DFT results

Tm4HgS2 (space group Cmcm) by r2SCAN (remark: 4f moments left out) -> magnetic moment per atom 0.00 μ_B/atom
InWO4 (space group Cmmm) by r2SCAN (remark: the magnetic order is undecided) -> magnetic moment per atom 0.17 μ_B/atom